First-principles data

According to GGA-PBEsol, a tin atom occupying an indium lattice site (Sn_In) in intermetallic Mg2Pd9In in P4/mmm (1 in every 4 substituted) has a substitutional energy of -0.38 eV. At the GGA-PBEsol level, Sn substituting for Bi in a sheet of SiBiTe3 (1 in 6) shows a substitutional energy of 0.21 eV. According to GAM, a titanium atom occupying an aluminum lattice site (Ti_Al) (site 4 of 5) in In3Al5P8 (indium aluminum phosphide) in R3m (1 in every 20 substituted) (remark: doubtful: it includes the strain energy of another functional's geometry) has a substitutional energy of 0.40 eV. At the WC level, a silicon atom occupying a carbon lattice site (Si_C) in TiNb4C4 (titanium niobium carbide) in I4/m (1 in every 16 substituted) (remark: doubtful: it includes the strain energy of another functional's geometry) shows a substitutional energy of 3.17 eV. According to HSE, a strontium atom occupying a magnesium lattice site (Sr_Mg) in MgCo2P2 (magnesium cobalt phosphide) in I4/mmm (1 in every 5 substituted) (remark: doubtful: it includes the strain energy of another functional's geometry) has a substitutional energy of -2.30 eV. At the PBEsol+D3(BJ) level, As substituting for S in CuAlSTe in I212121 (1 in 8) (remark: doubtful: it includes the strain energy of another functional's geometry) shows a substitutional energy of 1.91 eV. At the r²SCAN level, a phosphorus atom occupying a selenium lattice site (P_Se) (site 2 of 6) in HfZrTaSe6 (hafnium zirconium tantalum selenide) in P3m1 (1 in every 24 substituted) (remark: doubtful: it includes the strain energy of another functional's geometry) shows a substitutional energy of 1.98 eV. According to HSE, a chlorine atom occupying a boron lattice site (Cl_B) in Y2Ru2BSi2 in C2/m (1 in every 4 substituted) (remark: doubtful: it includes the strain energy of another functional's geometry) has a substitutional energy of 1.35 eV. At the MS1 level, substitutional zinc (Zn_Ag) (site 2 of 2) in 4H-Ag (1 in every 36 substituted) (remark: doubtful: it includes the strain energy of another functional's geometry) shows a substitutional energy of -0.26 eV. At the r²SCAN+rVV10 level, a barium atom occupying a strontium lattice site (Ba_Sr) in Sr2NiZn2P3 (strontium nickel zinc phosphide) in P63/mmc (1 in every 12 substituted) shows a substitutional energy of 0.32 eV. At the PET-MAD-S 1.6 (machine-learned potential) level, a silver atom occupying a palladium lattice site (Ag_Pd) in intermetallic BaPd2Al3 in Cmcm (1 in every 8 substituted) shows a substitutional energy of 1.42 eV. According to r²SCAN, Si substituting for C in Ti3CN2 in P21/m (1 in 4) has a substitutional energy of 4.78 eV. According to rev-vdW-DF2, As substituting for S (site 1 of 2) in KIrS2 in R3m (1 in 14) has a substitutional energy of 1.74 eV. According to HSE, Ni substituting for In in AuIn2 in Fm-3m (1 in 16) (remark: doubtful: it includes the strain energy of another functional's geometry) has a substitutional energy of 1.54 eV. According to optB88-vdW, As substituting for N in delta′-NbN in P63/mmc (1 in 18) (remark: doubtful: it includes the strain energy of another functional's geometry) has a substitutional energy of 5.41 eV. At the GGA-PBEsol level, an aluminum atom occupying an indium lattice site (Al_In) in intermetallic Ni3In in P63/mmc (1 in every 6 substituted) shows a substitutional energy of -1.15 eV.